Mn2HfSi2 [No. 57]
functional: DFT-PBE
atomic volume: 14 Å^3/atom

PbSn2O3 [No. 129]
functional: hybrid DFT (HSE06)
theoretical direct gap Eg,dir: 2.015 eV